Relaxed structures from a DFT study of Cr on B's site in BN (F-43m)

They can include metastable forms, forms that only their symmetry keeps from distorting, and reference structures, such as a clean host or a free molecule. Many lattices were held, and may come from another functional. Learned potentials proposed many of the starting structures, and made any amorphous part.

A supercell with the defect (107 B, 1 Cr and 108 N atoms, net moment 3 μB), relaxed in HSE06:
216
Lattice="0 10.8294 0 -10.8294 0 0 0 0 10.8294" pbc="T T T"
B -7.219 0 0
B -3.609 0 0
B -8.997 1.837 0.011
B -5.415 1.806 0
B -7.209 3.621 0.001
B -9.021 5.415 0
B -5.418 5.415 0
B -1.808 5.415 0
B -10.828 7.213 0.005
B -7.209 7.209 -0.001
B -3.627 7.203 0.004
B -5.415 9.023 0.001
B -1.841 8.97 0.036
Cr -0.093 10.827 0.003
N -6.316 0.903 0.903
N -2.698 0.896 0.896
N -8.098 2.733 0.904
N -4.513 2.708 0.902
N -0.901 2.714 0.897
N -9.925 4.515 0.903
N -6.312 4.516 0.903
N -2.712 4.514 0.903
N -8.118 6.313 0.904
N -4.522 6.308 0.905
N -0.905 6.312 0.907
N -9.927 8.11 0.909
N -6.316 8.119 0.904
N -2.744 8.083 0.913
N -8.12 9.927 0.903
N -4.513 9.925 0.905
N -9.81 1.019 1.017
N -1.039 9.735 1.094
B -8.997 0.012 1.836
B -5.415 -0.001 1.806
B -10.812 1.839 1.839
B -7.21 1.811 1.81
B -3.607 1.804 1.804
B -9.017 3.621 1.81
B -5.414 3.61 1.806
B -1.807 3.613 1.805
B -7.217 5.415 1.807
B -3.616 5.41 1.808
B 0 5.413 1.809
B -9.022 7.213 1.809
B -5.42 7.215 1.808
B -1.813 7.199 1.822
B -7.219 9.023 1.807
B -3.627 9.013 1.817
B -0.016 8.966 1.864
B -1.841 10.793 1.859
N -8.098 0.905 2.732
N -4.513 0.902 2.708
N -0.902 0.897 2.714
N -9.924 2.733 2.733
N -6.313 2.71 2.71
N -2.707 2.706 2.706
N -8.118 4.516 2.711
N -4.514 4.51 2.709
N -0.904 4.513 2.71
N -9.925 6.31 2.713
N -6.319 6.315 2.71
N -2.716 6.307 2.715
N -8.121 8.12 2.71
N -4.522 8.115 2.715
N -9.927 9.921 2.72
N -6.316 9.925 2.71
N -2.744 9.917 2.746
N -0.906 8.071 2.758
B -7.209 0.001 3.62
B -9.017 1.81 3.621
B -5.414 1.806 3.61
B -1.807 1.804 3.613
B -7.217 3.611 3.611
B -3.612 3.609 3.609
B 0.001 3.621 3.621
B -9.022 5.414 3.613
B -5.417 5.413 3.611
B -1.809 5.41 3.615
B -7.22 7.218 3.612
B -3.616 7.214 3.616
B -0.003 7.197 3.633
B -9.023 9.021 3.617
B -5.42 9.021 3.615
B -1.813 9.008 3.631
B -10.828 10.825 3.617
B -3.627 10.825 3.626
N -9.925 0.903 4.515
N -6.312 0.903 4.516
N -2.712 0.903 4.515
N -8.118 2.711 4.516
N -4.514 2.709 4.51
N -0.904 2.71 4.513
N -9.926 4.517 4.517
N -6.317 4.513 4.513
N -2.712 4.511 4.512
N -8.121 6.316 4.513
N -4.516 6.315 4.515
N -0.905 6.306 4.524
N -9.925 8.116 4.519
N -6.319 8.12 4.514
N -2.716 8.114 4.523
N -8.118 9.925 4.516
N -4.522 9.925 4.521
N -0.905 9.923 4.517
B -9.021 0 5.415
B -5.418 0 5.415
B -1.808 0 5.415
B -7.217 1.807 5.414
B -3.615 1.808 5.411
B 0 1.808 5.413
B -9.022 3.613 5.414
B -5.416 3.611 5.413
B -1.809 3.615 5.41
B -7.219 5.415 5.415
B -3.613 5.415 5.415
B -0.001 5.415 5.415
B -9.022 7.216 5.415
B -5.417 7.218 5.416
B -1.809 7.215 5.42
B -7.217 9.022 5.415
B -3.616 9.021 5.419
B 0 9.021 5.417
N -8.118 0.904 6.313
N -4.522 0.905 6.309
N -0.905 0.907 6.312
N -9.925 2.713 6.31
N -6.318 2.71 6.316
N -2.715 2.715 6.307
N -8.12 4.513 6.316
N -4.516 4.514 6.315
N -0.905 4.523 6.306
N -9.926 6.312 6.312
N -6.317 6.317 6.317
N -2.712 6.318 6.318
N -8.118 8.118 6.314
N -4.514 8.121 6.319
N -0.905 8.119 6.317
N -9.925 9.926 6.315
N -6.312 9.926 6.314
N -2.712 9.926 6.315
B -10.827 0.005 7.213
B -7.209 -0.001 7.209
B -3.626 0.004 7.204
B -9.022 1.809 7.212
B -5.419 1.808 7.215
B -1.813 1.821 7.199
B -7.22 3.612 7.218
B -3.616 3.615 7.214
B -0.002 3.632 7.197
B -9.022 5.415 7.216
B -5.417 5.416 7.218
B -1.809 5.419 7.215
B -7.217 7.218 7.218
B -3.612 7.22 7.22
B 0.001 7.209 7.209
B -9.017 9.02 7.208
B -5.414 9.023 7.219
B -1.807 9.025 7.217
N -9.926 0.909 8.109
N -6.316 0.904 8.119
N -2.742 0.912 8.085
N -8.121 2.71 8.12
N -4.521 2.714 8.115
N -0.906 2.757 8.072
N -9.925 4.519 8.116
N -6.318 4.514 8.12
N -2.715 4.522 8.114
N -8.118 6.314 8.118
N -4.514 6.319 8.121
N -0.904 6.317 8.119
N -9.924 8.097 8.097
N -6.313 8.119 8.119
N -2.707 8.123 8.123
N -8.098 9.925 8.097
N -4.513 9.927 8.121
N -0.902 9.932 8.115
B -5.415 0.001 9.023
B -1.839 0.035 8.972
B -7.218 1.807 9.023
B -3.627 1.816 9.013
B -0.014 1.863 8.966
B -9.022 3.617 9.021
B -5.419 3.614 9.021
B -1.813 3.63 9.008
B -7.217 5.415 9.022
B -3.615 5.419 9.022
B 0 5.417 9.021
B -9.018 7.208 9.019
B -5.414 7.219 9.023
B -1.807 7.217 9.025
B -10.812 8.991 8.99
B -7.21 9.019 9.019
B -3.607 9.025 9.025
B -8.997 10.819 8.992
N -1.033 1.091 9.738
N -9.81 9.812 9.811
N -8.12 0.903 9.926
N -4.513 0.904 9.925
N -9.926 2.721 9.921
N -6.316 2.71 9.925
N -2.742 2.745 9.917
N -8.118 4.516 9.925
N -4.522 4.52 9.925
N -0.905 4.517 9.923
N -9.925 6.315 9.926
N -6.312 6.314 9.926
N -2.712 6.315 9.927
N -8.098 8.097 9.925
N -4.513 8.121 9.927
N -0.902 8.116 9.933
N -6.316 9.926 9.926
N -2.698 9.933 9.934
B -1.839 1.858 10.794
B -10.827 3.617 10.825
B -3.626 3.625 10.825
B -8.998 8.993 10.818

A supercell with the defect (107 B, 1 Cr and 108 N atoms, net moment 1 μB), relaxed in HSE06:
216
Lattice="0 10.8294 0 -10.8294 0 0 0 0 10.8294" pbc="T T T"
B -7.217 0 0
B -3.612 0 0
Cr 0 -0.001 0.009
B -8.984 1.848 0.021
B -5.415 1.807 0
B -7.205 3.625 0.002
B 0 3.615 0
B -9.022 5.415 0
B -5.415 5.415 0
B -1.808 5.415 0
B -3.624 7.205 0.002
B 0 7.215 0
B -5.415 9.022 0
B -1.846 8.981 0.021
N -6.315 0.904 0.904
N -2.71 0.901 0.9
N -8.089 2.741 0.908
N -4.514 2.71 0.903
N -0.902 2.715 0.902
N -9.925 4.515 0.905
N -6.31 4.519 0.904
N -2.711 4.515 0.904
N -8.118 6.314 0.904
N -4.52 6.31 0.904
N -0.905 6.314 0.905
N -9.927 8.115 0.902
N -6.315 8.119 0.903
N -2.74 8.088 0.908
N -8.119 9.928 0.9
N -4.515 9.925 0.904
N -9.794 1.047 1.036
N -1.036 9.782 1.036
B -8.989 0.021 1.841
B -5.415 0 1.807
B -10.809 1.848 1.846
B -7.205 1.814 1.813
B -3.612 1.806 1.806
B -9.016 3.626 1.814
B -5.412 3.613 1.807
B -1.807 3.613 1.806
B -7.216 5.417 1.808
B -3.614 5.412 1.808
B 0 5.415 1.808
B -9.023 7.216 1.806
B -5.417 7.216 1.807
B -1.814 7.204 1.814
B -7.218 9.023 1.806
B -3.624 9.015 1.813
B -0.021 8.981 1.846
B -1.841 10.808 1.841
N -8.093 0.908 2.737
N -4.514 0.903 2.71
N -0.901 0.901 2.711
N -9.922 2.741 2.74
N -6.311 2.712 2.713
N -2.708 2.708 2.708
N -8.116 4.519 2.713
N -4.512 4.512 2.71
N -0.904 4.515 2.711
N -9.926 6.314 2.711
N -6.317 6.317 2.71
N -2.713 6.31 2.713
N -8.122 8.122 2.708
N -4.519 8.117 2.713
N -0.908 8.088 2.74
N -9.929 9.928 2.711
N -6.315 9.926 2.71
N -2.737 9.921 2.737
B -7.207 0.002 3.623
B 0 0 3.613
B -9.017 1.814 3.624
B -5.412 1.807 3.613
B -1.806 1.806 3.612
B -10.827 3.625 3.624
B -7.216 3.613 3.614
B -3.61 3.61 3.611
B -9.022 5.417 3.614
B -5.415 5.415 3.611
B -1.808 5.412 3.614
B -7.219 7.219 3.61
B -3.614 7.216 3.614
B -0.002 7.205 3.625
B -9.023 9.023 3.612
B -5.417 9.022 3.613
B -1.813 9.015 3.624
B -3.623 10.827 3.623
N -9.925 0.904 4.514
N -6.311 0.904 4.519
N -2.71 0.903 4.514
N -8.117 2.712 4.519
N -4.512 2.709 4.512
N -0.904 2.711 4.515
N -9.925 4.519 4.52
N -6.316 4.514 4.514
N -2.71 4.512 4.513
N -8.12 6.317 4.513
N -4.514 6.316 4.514
N -0.904 6.31 4.52
N -9.926 8.119 4.515
N -6.317 8.12 4.512
N -2.713 8.117 4.519
N -8.119 9.926 4.514
N -4.519 9.925 4.519
N -0.904 9.925 4.515
B -9.022 0 5.415
B -5.415 0 5.415
B -1.807 0 5.415
B -7.216 1.807 5.417
B -3.613 1.807 5.413
B 0 1.807 5.415
B -9.022 3.613 5.417
B -5.415 3.611 5.415
B -1.807 3.613 5.413
B -7.218 5.415 5.415
B -3.611 5.415 5.415
B 0 5.415 5.415
B -9.022 7.216 5.413
B -5.415 7.218 5.415
B -1.808 7.216 5.417
B -7.217 9.022 5.413
B -3.613 9.022 5.417
B 0 9.022 5.415
N -8.119 0.903 6.315
N -4.518 0.904 6.311
N -0.904 0.904 6.315
N -9.926 2.711 6.315
N -6.317 2.709 6.317
N -2.713 2.712 6.311
N -8.12 4.512 6.317
N -4.514 4.514 6.316
N -0.904 4.519 6.31
N -9.925 6.31 6.31
N -6.316 6.316 6.316
N -2.71 6.317 6.317
N -8.117 8.117 6.311
N -4.512 8.12 6.317
N -0.904 8.119 6.315
N -9.925 9.925 6.315
N -6.311 9.925 6.311
N -2.71 9.926 6.315
B -3.622 0.002 7.208
B 0 0 7.216
B -9.023 1.806 7.217
B -5.417 1.807 7.217
B -1.813 1.814 7.206
B -7.219 3.61 7.219
B -3.614 3.613 7.216
B -0.002 3.624 7.206
B -9.022 5.413 7.216
B -5.415 5.415 7.218
B -1.808 5.417 7.216
B -10.827 7.205 7.206
B -7.216 7.216 7.216
B -3.61 7.219 7.219
B -9.017 9.016 7.206
B -5.412 9.022 7.217
B -1.806 9.023 7.217
B -7.207 10.827 7.207
N -9.929 0.902 8.118
N -6.315 0.903 8.119
N -2.736 0.908 8.094
N -8.122 2.708 8.122
N -4.518 2.712 8.117
N -0.907 2.74 8.09
N -9.926 4.515 8.118
N -6.317 4.512 8.12
N -2.713 4.519 8.116
N -8.116 6.311 8.116
N -4.512 6.317 8.12
N -0.904 6.314 8.118
N -9.922 8.089 8.09
N -6.311 8.117 8.117
N -2.708 8.122 8.122
N -8.094 9.922 8.094
N -4.514 9.926 8.119
N -0.9 9.928 8.118
B -5.415 0 9.022
B -1.838 0.02 8.99
B -7.218 1.806 9.023
B -3.624 1.813 9.017
B -0.02 1.845 8.984
B -9.023 3.614 9.023
B -5.417 3.613 9.022
B -1.814 3.625 9.016
B -7.216 5.413 9.022
B -3.614 5.417 9.022
B 0 5.415 9.022
B -9.016 7.204 9.016
B -5.412 7.217 9.022
B -1.807 7.216 9.023
B -10.809 8.984 8.984
B -7.206 9.016 9.017
B -3.612 9.023 9.024
B -8.992 10.809 8.99
N -1.031 1.043 9.797
N -9.798 9.786 9.796
N -8.119 0.902 9.929
N -4.514 0.904 9.925
N -9.927 2.715 9.927
N -6.315 2.71 9.926
N -2.739 2.74 9.922
N -8.118 4.515 9.926
N -4.519 4.519 9.925
N -0.905 4.515 9.925
N -9.925 6.314 9.925
N -6.31 6.31 9.925
N -2.711 6.314 9.926
N -8.09 8.089 9.922
N -4.515 8.119 9.926
N -0.903 8.115 9.927
N -6.315 9.925 9.925
N -2.71 9.928 9.929
B -1.844 1.846 10.808
B -3.624 3.624 10.827
B -7.206 7.205 10.827
B -8.985 8.983 10.808
